First-principles data

When cubic BZO is calculated with SCAN, the length of lattice vector a is 4.203 Å. In experiments on BaZrO3 (Pm-3m), a = 4.19 Å.
We ran revPBE on MgNi3C in Pm-3m and found that its volume is 11.3 Å³ per atom.